Calculated properties

Calculations on one impact of a neutral 8 eV He atom on W(100) without adsorbates (incident along the normal, on a line that passes 0.93 Å from W at the top and 1.44 Å from W 1.5 Å below the top, slab at 0 K, at the moment of the greatest force on the projectile) with PBEsol on r²SCAN geometries (remark: not checked against measurements; one trajectory, not a mean) yield a potential energy relative to the slab at rest and the projectile at infinity of 4.57 eV.